r2SCAN meta-GGA gives rhombohedral CsTe$_{2}$O$_{6}$ (R$\bar{3}$m, No. 166) a G of 74 GPa and an E of 184 GPa.
r2SCAN meta-GGA predicts that monoclinic Mg$_{9}$In$_{2}$O$_{12}$ (magnesium indium oxide) (C2/m, No. 12) has a G of 108 GPa and an E of 262 GPa.
r2SCAN meta-GGA gives CaSe (P63/mmc) a G of 34 GPa and an E of 83 GPa.
r2SCAN meta-GGA predicts that orthorhombic Mn$_{2}$B has a G of 181 GPa and an E of 428 GPa.
r2SCAN+rVV10 gives WTe (P63/m) a G of 13 GPa and an E of 34 GPa.
r2SCAN+rVV10 gives anti-ThCr2Si2-type La$_{2}$BiO$_{2}$ a G of 34 GPa and an E of 87 GPa.
DFT (PBEsol) gives trigonal Ni-Ag-In compound NiAg$_{2}$In$_{6}$ (P$\bar{3}$m1, No. 164) a G of 23 GPa and an E of 63 GPa.
r2SCAN meta-GGA predicts that wurtzite ZnO has a G of 42 GPa and an E of 115 GPa. In the lab, it shows a shear modulus of 45.6 GPa (polycrystal, 298 K) and a Young's modulus of 129 GPa (approximate, value used for microwire).
r2SCAN+rVV10 predicts that tetragonal Hf$_{2}$O$_{3}$S (P4/nmm, No. 129) has a G of 113 GPa and an E of 291 GPa.
r2SCAN meta-GGA gives MgZn2S3 (Cmc21) a G of 29 GPa and an E of 76 GPa.
r2SCAN+rVV10 predicts that Cu7Ga8Se16 (P-4) has a G of 29 GPa and an E of 75 GPa.
r2SCAN meta-GGA gives tetragonal Ru-Al compound Ru$_{5}$Al$_{8}$ (I4/mmm, No. 139) a G of 121 GPa and an E of 301 GPa.
r2SCAN meta-GGA gives orthorhombic PdAlF$_{7}$ (palladium aluminum fluoride) (C222$_{1}$, No. 20) a G of 27 GPa and an E of 68 GPa.
r2SCAN meta-GGA gives EuSn22WO48 (Cmm2) a G of 91 GPa and an E of 236 GPa.
r2SCAN meta-GGA predicts that rhombohedral RbThS$_{2}$ (rubidium thorium sulfide) (R$\bar{3}$m, No. 166) has a G of 26 GPa and an E of 67 GPa.
r2SCAN+U gives monoclinic Li$_{9}$NiCo$_{5}$Si$_{5}$O$_{20}$ (Pc, No. 7) a G of 47 GPa and an E of 122 GPa.
r2SCAN meta-GGA predicts that rhombohedral NaAc$_{3}$CdO$_{6}$ (sodium actinium cadmium oxide) (R$\bar{3}$c, No. 167) has a G of 50 GPa and an E of 132 GPa.
DFT (PBEsol) predicts that tetragonal Ti$_{4}$N$_{5}$ (titanium nitride) (I4/m, No. 87) has a G of 174 GPa and an E of 423 GPa.
r2SCAN meta-GGA predicts that hexagonal In$_{3}$Zr$_{6}$N$_{4}$ (indium zirconium nitride) (P$\bar{6}$m2, No. 187) has a G of 79 GPa and an E of 201 GPa.
r2SCAN meta-GGA predicts that orthorhombic Sc-Hf-Sn compound Sc$_{3}$Hf$_{2}$Sn$_{3}$ (Pnma, No. 62) has a G of 49 GPa and an E of 125 GPa.
r2SCAN+rVV10 predicts that Mn4GaSe4S4 (F-43m) has a G of 26 GPa and an E of 67 GPa.
r2SCAN meta-GGA gives monoclinic Ac$_{2}$Si$_{2}$S$_{7}$ (Pc, No. 7) a G of 19 GPa and an E of 51 GPa.
r2SCAN meta-GGA predicts that tetragonal Nb-Cu-Pb compound NbCu$_{3}$Pb$_{10}$ (I4/m, No. 87) has a G of 16 GPa and an E of 43 GPa.
r2SCAN meta-GGA gives tetragonal ordered Mg$_{0.5}$Zn$_{0.5}$SnAs$_{2}$ (I$\bar{4}$, No. 82) a G of 29 GPa and an E of 75 GPa.